Computed values

Formula	Space group	Case	Method	Result	observed
B2 MgAu	Pm$\bar{3}$m, No. 221	-	PBEsol	mean distance to the nearest neighbour 2.820 Å; lattice constant a 3.256 Å; mean distance from the Mg site to its 8 nearest neighbours 2.820 Å	a = 3.266 Å (CsCl type (B2))
CuIn$_{2}$GeO$_{6}$	P$\bar{6}$m2, No. 187	(0001) biaxial strain, ε$_{∥}$ = +2.4%, ε$_{⊥}$ = 0	r2SCAN	mean distance to the nearest neighbour 1.969 Å; shortest distance from O to its first shell of neighbours 1.805 Å; longest distance from O to its first shell of neighbours 2.138 Å	-
CaBe$_{2}$As$_{2}$	P$\bar{3}$m1, No. 164	+2% strain along the [0001] axis, no transverse cell relaxation	r2SCAN	mean distance to the nearest neighbour 2.463 Å; shortest distance from Ca to its first shell of neighbours 2.975 Å; longest distance from Ca to its first shell of neighbours 2.975 Å	-
InScAl2N4	P3m1	in the InGaAl2N4 lattice	PBE	mean distance to the nearest neighbour 1.941 Å; mean distance from the Sc site to its 4 nearest neighbours 2.038 Å	-
ZnO	-	sheet	PBE	mean distance to the nearest neighbour 2.020 Å; height between the outermost atoms 0.001 Å; lattice constant a 2.856 Å; mean distance from the Zn site to its 4 nearest neighbours 2.020 Å	-
TaSe$_{2}$	-	two-dimensional structure	r2SCAN	mean distance to the nearest neighbour 2.599 Å; height between the outermost atoms 3.249 Å; lattice constant a 3.514 Å; mean distance from the Ta site to its 6 nearest neighbours 2.599 Å	-
WMo2	Fmmm	+3.6% shear strain between [100] and [001]	PBEsol	mean distance to the nearest neighbour 2.668 Å; shortest distance from W to its first shell of neighbours 2.677 Å; longest distance from W to its first shell of neighbours 2.767 Å	-
Al4TiC4	P-3m1	+3% uniaxial strain along [1-100], other dimensions held	PBE	mean distance to the nearest neighbour 2.032 Å; shortest distance from Al to its first shell of neighbours 1.938 Å; longest distance from Al to its first shell of neighbours 2.216 Å	-
BaFe$_{2}$SnO$_{6}$	R3, No. 146	cell parameters taken from BaFe$_{2}$TiO$_{6}$	PBEsol	mean distance to the nearest neighbour 1.997 Å; mean distance from the Sn site to its 6 nearest neighbours 2.093 Å	-
Be$_{2}$Zn$_{3}$S$_{3}$Se$_{2}$	R3m, No. 160	(0001) biaxial strain, ε$_{∥}$ = -2.25%, ε$_{⊥}$ = 0	PBEsol	mean distance to the nearest neighbour 2.230 Å; shortest distance from S to its first shell of neighbours 2.183 Å; longest distance from S to its first shell of neighbours 2.295 Å	-
Bi2S3	-	sheet, +1.2% biaxial strain in its plane	PBEsol	mean distance to the nearest neighbour 2.775 Å; height between the outermost atoms 6.504 Å; shortest distance from S to its first shell of neighbours 2.727 Å; longest distance from S to its first shell of neighbours 2.965 Å	-
Co$_{2}$FeCd	Fm$\bar{3}$m, No. 225	cell parameters taken from Co$_{2}$FeAl	PBE	mean distance to the nearest neighbour 2.467 Å; mean distance from the Cd site to its 8 nearest neighbours 2.467 Å	-
B2 PbTe	-	cell parameters taken from InTe	PBE	mean distance to the nearest neighbour 3.364 Å; mean distance from the Pb site to its 8 nearest neighbours 3.364 Å	-
WMoS$_{4}$	P$\bar{6}$m2, No. 187	(0001) biaxial strain, ε$_{∥}$ = +2.25%, ε$_{⊥}$ = 0	PBE+D3(BJ)	mean distance to the nearest neighbour 2.420 Å; shortest distance from W to its first shell of neighbours 2.423 Å; longest distance from W to its first shell of neighbours 2.423 Å	-
Fe4O3F5	Amm2	-2.25% uniaxial strain along [010], other dimensions held	PBE	mean distance to the nearest neighbour 1.945 Å; shortest distance from F to its first shell of neighbours 2.026 Å; longest distance from F to its first shell of neighbours 2.163 Å	-
YScGaN$_{3}$	Cm, No. 8	(001) biaxial strain, ε$_{∥}$ = +4.5%, ε$_{⊥}$ = 0	PBEsol	mean distance to the nearest neighbour 2.164 Å; shortest distance from N to its first shell of neighbours 1.961 Å; longest distance from N to its first shell of neighbours 2.823 Å	-